## magnesium metavanadate in C2/m, uniaxial [100] strain of -1.2%
MACE-MPA-0 (machine-learned potential) results
remark: doubtful: a label or description may not fit the structure that was computed
elastic strain energy: 0.285 meV atom⁻¹
uniaxial stress (+ tensile, − compressive): -0.474 GPa